La2Ni2Ga (Cmmm) was studied in PET-OMat-S (machine-learned potential), where its volume equals 21.7 Å³/atom.